DFT results

| formula | symmetry | system | functional | remark | result |
|---|---|---|---|---|---|
| monoclinic ZrO2 | - | H_i–H_i center, charge -1, spin 1/2, about C1 symmetry, nucleus: Zr with 7 O at 2.04 to 2.31 Å, 4.01 Å from the atom with the most spin | PBEsol on HSE06 geometries | not checked against measurements; this charge is never the stable one | quadrupolar coupling constant of ⁹¹Zr -27.0 MHz |
| HfZrO4 | Pc, No. 7 | Ti_Hf defect, polar orthorhombic phase, Hf and Zr in alternate (001) planes, charge -1, spin 1/2, about C1 symmetry, nucleus: Zr with 7 O at 2.05 to 2.25 Å, 3.42 Å from the atom with the most spin | HSE | not checked against measurements | quadrupolar coupling constant of ⁹¹Zr -15.8 MHz; asymmetry parameter η 0.83 |